Computed values

* MgCdZn5S7 (R3m): DFT (r2SCAN) E_form -1.05 eV per atom
* YZnGa2Al4 (P4/mmm): DFT (r2SCAN) E_form -0.23 eV per atom
* ordered SrSi1.5Ge0.5 (Pmm2): AM05 E_form -0.37 eV per atom
* LiGaS2 (I-42d): rVV10 (remark: doubtful: it includes the strain energy of another functional's geometry) E_form -1.16 eV per atom
* ordered MoOI0.5Br1.5 (P1): DFT-LDA (remark: doubtful) E_form -1.64 eV per atom
* Nb4PdAg (Cmmm): DFT (r2SCAN) E_form -0.08 eV per atom
* Li2TeF6 (P-31m): DFT (PBEsol) E_form -2.48 eV per atom
* Sn2Ge4Se2Te3S (Cm): DFT (PBEsol) E_form -0.22 eV per atom